{"formula": "pair of neutral Ag and Os atoms in vacuum", "case": "lowest of the calculated electronic states", "xc": "scalar-relativistic r2SCAN", "E(HOMO) at a distance of 0.4 Å [eV]": -4.85, "E(HOMO) at a distance of 0.45 Å [eV]": -3.68, "E(HOMO) at a distance of 0.5 Å [eV]": -4.86, "E(HOMO) at a distance of 0.6 Å [eV]": -5.11, "E(HOMO) at a distance of 0.7 Å [eV]": -5.00, "E(HOMO) at a distance of 0.8 Å [eV]": -4.96}
{"formula": "pair of neutral Fe and Sb atoms in vacuum", "case": "lowest of the calculated electronic states", "xc": "scalar-relativistic r2SCAN", "E(HOMO) at a distance of 1.3 Å [eV]": -4.51, "E(HOMO) at a distance of 1.4 Å [eV]": -4.45, "E(HOMO) at a distance of 1.5 Å [eV]": -4.52, "E(HOMO) at a distance of 1.6 Å [eV]": -4.75, "E(HOMO) at a distance of 1.8 Å [eV]": -4.72, "E(HOMO) at a distance of 2 Å [eV]": -4.96}
{"formula": "pair of neutral Na and Fe atoms in vacuum", "case": "lowest of the calculated electronic states", "xc": "scalar-relativistic r2SCAN", "E(HOMO) at a distance of 0.45 Å [eV]": -5.78, "E(HOMO) at a distance of 0.5 Å [eV]": -6.05, "E(HOMO) at a distance of 0.6 Å [eV]": -6.08, "E(HOMO) at a distance of 0.7 Å [eV]": -5.53, "E(HOMO) at a distance of 0.8 Å [eV]": -4.39, "E(HOMO) at a distance of 0.9 Å [eV]": -3.43}
{"formula": "pair of neutral Fe and Tc atoms in vacuum", "case": "lowest of the calculated electronic states", "xc": "scalar-relativistic r2SCAN", "E(HOMO) at a distance of 1.2 Å [eV]": -3.70, "E(HOMO) at a distance of 1.3 Å [eV]": -3.75, "E(HOMO) at a distance of 1.4 Å [eV]": -2.55, "E(HOMO) at a distance of 1.5 Å [eV]": -2.74, "E(HOMO) at a distance of 1.6 Å [eV]": -3.30, "E(HOMO) at a distance of 1.8 Å [eV]": -3.89}
{"formula": "an isolated pair of neutral Sr atoms", "case": "lowest electronic state found", "xc": "scalar-relativistic r2SCAN", "E(HOMO) at a distance of 1.3 Å [eV]": -3.19, "E(HOMO) at a distance of 1.4 Å [eV]": -2.48, "E(HOMO) at a distance of 1.5 Å [eV]": -2.58, "E(HOMO) at a distance of 1.6 Å [eV]": -2.46, "E(HOMO) at a distance of 1.8 Å [eV]": -2.36, "E(HOMO) at a distance of 2 Å [eV]": -2.09}
{"formula": "pair of neutral P and K atoms in vacuum", "case": "lowest of the calculated electronic states", "xc": "scalar-relativistic r2SCAN", "E(HOMO) at a distance of 1 Å [eV]": -3.64, "E(HOMO) at a distance of 1.1 Å [eV]": -3.79, "E(HOMO) at a distance of 1.2 Å [eV]": -3.95, "E(HOMO) at a distance of 1.3 Å [eV]": -4.06, "E(HOMO) at a distance of 1.4 Å [eV]": -4.12, "E(HOMO) at a distance of 1.5 Å [eV]": -4.13}
{"formula": "pair of neutral Be and O atoms in vacuum", "case": "lowest of the calculated electronic states", "xc": "scalar-relativistic r2SCAN", "E(HOMO) at a distance of 0.05 Å [eV]": -4.54, "E(HOMO) at a distance of 0.07 Å [eV]": -4.41, "E(HOMO) at a distance of 0.1 Å [eV]": -4.13, "E(HOMO) at a distance of 0.125 Å [eV]": -3.82, "E(HOMO) at a distance of 0.15 Å [eV]": -3.57, "E(HOMO) at a distance of 0.2 Å [eV]": -3.13}
{"formula": "an isolated pair of neutral Si and W atoms", "case": "lowest electronic state found", "xc": "scalar-relativistic r2SCAN", "E(HOMO) at a distance of 0.6 Å [eV]": -4.91, "E(HOMO) at a distance of 0.7 Å [eV]": -4.91, "E(HOMO) at a distance of 0.8 Å [eV]": -5.11, "E(HOMO) at a distance of 0.9 Å [eV]": -4.52, "E(HOMO) at a distance of 1 Å [eV]": -4.32, "E(HOMO) at a distance of 1.1 Å [eV]": -3.96}
{"formula": "pair of neutral Ni and Tl atoms in vacuum", "case": "lowest of the calculated electronic states", "xc": "scalar-relativistic r2SCAN", "E(HOMO) at a distance of 0.8 Å [eV]": -5.18, "E(HOMO) at a distance of 0.9 Å [eV]": -5.48, "E(HOMO) at a distance of 1 Å [eV]": -5.64, "E(HOMO) at a distance of 1.1 Å [eV]": -5.35, "E(HOMO) at a distance of 1.2 Å [eV]": -4.32, "E(HOMO) at a distance of 1.3 Å [eV]": -3.81}
{"formula": "pair of neutral Zn and Zr atoms in vacuum", "case": "lowest of the calculated electronic states", "xc": "scalar-relativistic r2SCAN", "E(HOMO) at a distance of 0.7 Å [eV]": -3.99, "E(HOMO) at a distance of 0.8 Å [eV]": -3.77, "E(HOMO) at a distance of 0.9 Å [eV]": -3.73, "E(HOMO) at a distance of 1 Å [eV]": -3.66, "E(HOMO) at a distance of 1.1 Å [eV]": -3.54, "E(HOMO) at a distance of 1.2 Å [eV]": -3.37}
{"formula": "an isolated pair of neutral Tc and Ta atoms", "case": "lowest electronic state found", "xc": "scalar-relativistic r2SCAN", "E(HOMO) at a distance of 1.4 Å [eV]": -3.83, "E(HOMO) at a distance of 1.5 Å [eV]": -3.97, "E(HOMO) at a distance of 1.6 Å [eV]": -4.17, "E(HOMO) at a distance of 1.8 Å [eV]": -4.62, "E(HOMO) at a distance of 2 Å [eV]": -3.83}
{"formula": "an isolated pair of neutral Cu and W atoms", "case": "lowest electronic state found", "xc": "scalar-relativistic r2SCAN", "E(HOMO) at a distance of 0.35 Å [eV]": -5.06, "E(HOMO) at a distance of 0.4 Å [eV]": -5.55, "E(HOMO) at a distance of 0.45 Å [eV]": -4.87, "E(HOMO) at a distance of 0.5 Å [eV]": -4.83, "E(HOMO) at a distance of 0.6 Å [eV]": -4.59, "E(HOMO) at a distance of 0.7 Å [eV]": -4.99}
{"formula": "pair of neutral O and Sb atoms in vacuum", "case": "lowest of the calculated electronic states", "xc": "scalar-relativistic r2SCAN", "E(HOMO) at a distance of 0.5 Å [eV]": -3.82, "E(HOMO) at a distance of 0.6 Å [eV]": -3.17, "E(HOMO) at a distance of 0.7 Å [eV]": -2.84, "E(HOMO) at a distance of 0.8 Å [eV]": -3.13, "E(HOMO) at a distance of 0.9 Å [eV]": -3.56, "E(HOMO) at a distance of 1 Å [eV]": -4.10}
{"formula": "pair of neutral Si and Au atoms in vacuum", "case": "lowest of the calculated electronic states", "xc": "scalar-relativistic r2SCAN", "E(HOMO) at a distance of 2 Å [eV]": -4.44}
{"formula": "pair of neutral P and Ni atoms in vacuum", "case": "lowest of the calculated electronic states", "xc": "scalar-relativistic r2SCAN", "E(HOMO) at a distance of 0.5 Å [eV]": -6.15, "E(HOMO) at a distance of 0.6 Å [eV]": -6.71, "E(HOMO) at a distance of 0.7 Å [eV]": -5.24, "E(HOMO) at a distance of 0.8 Å [eV]": -4.98, "E(HOMO) at a distance of 0.9 Å [eV]": -5.08, "E(HOMO) at a distance of 1 Å [eV]": -5.37}
{"formula": "pair of neutral Be and Tl atoms in vacuum", "case": "lowest of the calculated electronic states", "xc": "scalar-relativistic r2SCAN", "E(HOMO) at a distance of 0.15 Å [eV]": -5.90, "E(HOMO) at a distance of 0.2 Å [eV]": -5.86, "E(HOMO) at a distance of 0.25 Å [eV]": -5.78, "E(HOMO) at a distance of 0.3 Å [eV]": -5.54, "E(HOMO) at a distance of 0.35 Å [eV]": -5.29, "E(HOMO) at a distance of 0.4 Å [eV]": -5.16}